Simulation summary

CsYbS2 in No. 194 | r2SCAN+rVV10 | mean Cs Bader volume: 34.5 Å3 | mean Yb Bader volume: 14.7 Å3 | mean S Bader volume: 31.2 Å3
MgCu2Si2 in No. 139 | r2SCAN meta-GGA | mean Mg Bader volume: 6.3 Å3 | mean Cu Bader volume: 14.4 Å3 | mean Si Bader volume: 19.6 Å3
AgSeBr4 in No. 15 | r2SCAN+rVV10 | mean Ag Bader volume: 19.3 Å3 | mean Se Bader volume: 20.2 Å3 | mean Br Bader volume: 33.0 Å3
KEuPO4 in No. 62 | r2SCAN meta-GGA | mean K Bader volume: 17.1 Å3 | mean Eu Bader volume: 18.1 Å3 | mean P Bader volume: 2.8 Å3 | mean O Bader volume: 15.0 Å3